{"compound": "Zn3Ga2Ge3N8", "space_group": "P-4", "method": "DFT-PBEsol", "bulk modulus K [GPa]": 182}
{"compound": "Sn3PtS8", "space_group": "P-3m1", "method": "PET-MAD-S 1.6+D3(BJ) (machine-learned potential)", "bulk modulus K [GPa]": 43}
{"compound": "Hf₆FeAs₂", "space_group": "#189", "method": "DFT-PBEsol", "bulk modulus K [GPa]": 147}
{"compound": "Mg₂RuIn", "space_group": "#194", "method": "DFT-PBEsol", "bulk modulus K [GPa]": 86}
{"compound": "Pd₂NiTe₄", "space_group": "#12", "method": "PET-OMat-S (machine-learned potential)", "bulk modulus K [GPa]": 76}
{"compound": "HfSc₅Rh₄In₆", "space_group": "#38", "method": "PET-OMat-S (machine-learned potential)", "bulk modulus K [GPa]": 92}
{"compound": "BaSeAs2O8", "space_group": "C2/m", "method": "SevenNet-0 (machine-learned potential)", "bulk modulus K [GPa]": 29}
{"compound": "BeZn₂Te₂Se", "space_group": "#8", "method": "DFT-HSE06", "bulk modulus K [GPa]": 55}
{"compound": "ordered InP₀.₈Sb₀.₂", "space_group": "#82", "method": "GFN1-xTB (tight binding)", "bulk modulus K [GPa]": 63}
{"compound": "KRuTeO₆", "space_group": "#149", "method": "SevenNet-0 (machine-learned potential)", "remark": "not the ground state", "bulk modulus K [GPa]": 45}
{"compound": "KScSeTe", "space_group": "#160", "method": "PET-OMAD-S+D3(BJ) (machine-learned potential)", "bulk modulus K [GPa]": 43}
{"compound": "Ga2AlAsSb2", "space_group": "C222", "method": "PET-OMat-S (machine-learned potential)", "bulk modulus K [GPa]": 50}
{"compound": "ZnCdGaNO₂", "space_group": "#4", "method": "SevenNet-l3i5 (machine-learned potential)", "bulk modulus K [GPa]": 128}
{"compound": "Mn₂Co₃CuNi₂", "space_group": "#69", "method": "PET-OMat-S (machine-learned potential)", "bulk modulus K [GPa]": 143}
{"compound": "Cs2BaCd2S4", "space_group": "C2/m", "method": "PET-OMAD-S (machine-learned potential)", "bulk modulus K [GPa]": 21}
{"compound": "Ta₃TiP₄", "space_group": "#5", "method": "PET-OMat-S (machine-learned potential)", "bulk modulus K [GPa]": 194}